With LDA, we obtain for rutile-structured TiO2 with Ti-site Sn substitution (1 in 8 f.u.) ((110) film at +2% biaxial strain, space group Cm, the ideal rutile cell's axes a ≤ b, single domain at 0 K and fixed strain) (remark: the same calculation in r2SCAN+rVV10 missed its lab check; the cell is polar, so this may be a frozen ferroelectric's response; undoped rutile TiO2 comes out much too soft) a relative permittivity normal to the film between −1 and +1 MV/cm of 84.4, an induced out-of-plane polarisation at a field of 1 MV/cm of 7.39 μC cm⁻² and a stored energy density at an out-of-plane field of 1 MV/cm of 3.61 J/cm³.

Calculations on La/Cl co-substituted rutile TiO2 (1 Ti-site La and 1 O-site Cl per 8 f.u.) (lowest-energy ordering found, stress-free Imm2 structure, ideal rutile setting with a ≤ b, clamped single-domain response at 0 K) with LDA (remark: the same calculation in r2SCAN+rVV10 missed its lab check; the cell is polar, so this may be a frozen ferroelectric's response; undoped rutile TiO2 comes out much too soft) yield a differential permittivity along b averaged over fields from −1 to +1 MV/cm of 50.3, a P_ind along b at 1 MV/cm of 4.37 μC cm⁻² and a dielectric energy density at an applied field of 1 MV/cm in the b direction of 2.13 J/cm³.

With LDA, we obtain for anatase TiO2 with 2 Bi for Ti and 1 O vacancy in 12 formula units (lowest arrangement found, stress-free, space group P1, the ideal anatase cell's axes a ≤ b, single domain at 0 K and fixed strain) (remark: the same calculation in r2SCAN+rVV10 missed its lab check; the anatase cell is partly reconstructed) a differential permittivity along b averaged over fields from −1 to +1 MV/cm of 29.7, a ΔPb at 1 MV/cm (stiffer polarity) of 2.48 μC cm⁻², a stored energy density ∫E dP from 0 to 1 MV/cm along b, on the stiffer side of the P–E curve of 1.23 J/cm³, a b-axis polarization induced by a 1 MV/cm field of the softer polarity of 2.61 μC cm⁻² and a charged energy density for a b-axis field of 1 MV/cm with the dielectrically softer polarity of 1.31 J/cm³.

Calculations on anatase TiO2 with 1 Sr for Ti and 1 O vacancy in 8 formula units (lowest arrangement found, stress-free, space group P1, the ideal anatase cell's axes a ≤ b, single domain at 0 K and fixed strain) with LDA (remark: the same calculation in r2SCAN+rVV10 missed its lab check; the anatase cell is probably only metastable; the anatase cell is partly reconstructed) yield a dielectric constant along a between fields of ±1 MV/cm of 29.8, an induced dipole moment per unit volume along a at 1 MV/cm (stiffer bias polarity) of 2.46 μC cm⁻², a capacitive energy density at an a-axis electric field of 1 MV/cm with the stiffer polarity of 1.22 J/cm³, a field-induced polarization along a at 1 MV/cm (softer sense) of 2.63 μC cm⁻² and an energy storage density (ESD) at 1 MV/cm in the softer of the ±a directions of 1.33 J/cm³.

With LDA, we obtain for anatase TiO2:Be,Sb (1 Be and 2 Sb at Ti sites, 8-formula-unit cell) (lowest-energy configuration found, relaxed to zero stress, space group P1, parent anatase axes with a ≤ b, single domain at 0 K and constant strain) (remark: the same calculation in r2SCAN+rVV10 missed its lab check) a differential permittivity along b averaged over fields from −1 to +1 MV/cm of 33.9, a ΔPb at 1 MV/cm (stiffer polarity) of 2.84 μC cm⁻², a stored energy density ∫E dP from 0 to 1 MV/cm along b, on the stiffer side of the P–E curve of 1.39 J/cm³, a b-axis polarization induced by a 1 MV/cm field of the softer polarity of 2.99 μC cm⁻² and a charged energy density for a b-axis field of 1 MV/cm with the dielectrically softer polarity of 1.48 J/cm³.

Calculations on rock-salt-structured MgO with Mg-site Be substitution (1 in 16 f.u.) ((001) film clamped to the lattice of VN, space group Cm, pseudocubic axes a ≤ b, single domain at 0 K and fixed strain) with r2SCAN+rVV10 with PBEsol's Born charges and ε∞ (remark: not checked against measurements; r2SCAN+rVV10 misses the rise in permittivity seen in real (Be,Mg)O films) yield a relative permittivity normal to the film between −1 and +1 MV/cm of 11.7, an induced out-of-plane polarisation at a field of 1 MV/cm of 0.95 μC cm⁻² and a stored energy density at an out-of-plane field of 1 MV/cm of 0.47 J/cm³.

Calculations on a perovskite cell of 8 BaZrO3 units with 4 of its barium atoms replaced by calcium (one quasi-random cell, stress-free, space group Pm, pseudocubic axes a ≤ b ≤ c, single domain at 0 K and fixed strain) with r2SCAN+rVV10 with PBEsol's Born charges and ε∞ (remark: not checked against measurements; the perovskite cell's tilts and polarity may come from its cation order; seems to include a switch that may be irreversible; the cell is polar, so this may be a frozen ferroelectric's response) yield a differential permittivity along b averaged over fields from −1 to +1 MV/cm of 121, a ΔPb at 1 MV/cm (stiffer polarity) of 5.63 μC cm⁻², a stored energy density ∫E dP from 0 to 1 MV/cm along b, on the stiffer side of the P–E curve of 3.05 J/cm³, a b-axis polarization induced by a 1 MV/cm field of the softer polarity of 15.54 μC cm⁻² and a charged energy density for a b-axis field of 1 MV/cm with the dielectrically softer polarity of 0.88 J/cm³.

Calculations on a perovskite cell of 8 CaTiO3 units with co-substitution of 1 Ca by La and 1 Ti by Al (one stress-free quasi-random supercell, space group: P1, pseudocubic axes: a ≤ b ≤ c, single domain, temperature: 0 K, strain: fixed) with LDA (remark: the same calculation in r2SCAN+rVV10 missed its lab check; r2SCAN+rVV10 overestimates undoped CaTiO3's permittivity) yield a differential permittivity along b averaged over fields from −1 to +1 MV/cm of 111, a ΔPb at 1 MV/cm (stiffer polarity) of 9.59 μC cm⁻², a stored energy density ∫E dP from 0 to 1 MV/cm along b, on the stiffer side of the P–E curve of 4.20 J/cm³, a b-axis polarization induced by a 1 MV/cm field of the softer polarity of 9.89 μC cm⁻² and a charged energy density for a b-axis field of 1 MV/cm with the dielectrically softer polarity of 4.42 J/cm³.

With GGA-PBEsol, we obtain for (Al, Ta) co-doped rutile TiO2 with 1 Al and 1 Ta on Ti sites in 8 formula units (most stable configuration found, pseudomorphic (110) film on RuO2, Cm symmetry, parent rutile axes a ≤ b, monodomain, 0 K, fixed strain) (remark: the same calculation in r2SCAN+rVV10 missed its lab check; for one orientation of the dopants; the field probably drives it into or near another form; the cell is polar, so this may be a frozen ferroelectric's response; undoped rutile TiO2 comes out much too soft) a relative permittivity normal to the film between −1 and +1 MV/cm of 191, an induced OOP polarization at 1 MV/cm (dielectrically stiffer sense) of 7.40 μC cm⁻² and a stored energy density at an out-of-plane field of 1 MV/cm in the stiffer direction of 3.68 J/cm³.

With LDA, we obtain for perovskite-structured BaTiO3 ((110) film at -2% biaxial strain, space group Amm2, pseudocubic axes a ≤ b, single domain at 0 K and fixed strain) (remark: the same calculation in r2SCAN+rVV10 missed its lab check; the field probably drives it into or near another form; the cell is polar, so this may be a frozen ferroelectric's response) a relative permittivity normal to the film between −1 and +1 MV/cm of 76.9, an induced OOP polarization at 1 MV/cm (dielectrically stiffer sense) of 4.80 μC cm⁻² and a stored energy density at an out-of-plane field of 1 MV/cm in the stiffer direction of 2.23 J/cm³.

With GGA-PBEsol, we obtain for Ti-site co-substituted SrTiO3 perovskite (1 In + 1 Nb, 4-f.u. cell) (lowest-energy config. found, stress = 0, SG P1, pseudocubic a ≤ b ≤ c, single domain, 0 K, const. strain) (remark: the same calculation in r2SCAN+rVV10 missed its lab check; functionals disagree on how polar it is; seems to include a switch that may be irreversible; the cell is polar, so this may be a frozen ferroelectric's response; omits the quantum motion that keeps real SrTiO3 non-polar) a relative permittivity εr in the c direction from the D–E chord between ±1 MV/cm of 130, a change in c-axis polarization on applying 1 MV/cm along c with the stiffer polarity of 6.18 μC cm⁻², a capacitive energy density on charging to 1 MV/cm along +c or −c, whichever is dielectrically stiffer of 2.73 J/cm³, a field-induced polarization at 1 MV/cm along c (softer field polarity) of 16.58 μC cm⁻² and a capacitive energy density at a c-axis field of 1 MV/cm (dielectrically softer polarity) of 7.08 J/cm³.

With GGA-PBEsol, we obtain for the anatase polymorph of TiO2 ((100) film at -0.5% biaxial strain, space group Imma, the ideal anatase cell's axes, single domain at 0 K and fixed strain) (remark: the same calculation in r2SCAN+rVV10 missed its lab check) a relative permittivity normal to the film between −1 and +1 MV/cm of 66.6, an induced out-of-plane polarisation at a field of 1 MV/cm of 5.81 μC cm⁻² and a stored energy density at an out-of-plane field of 1 MV/cm of 2.89 J/cm³.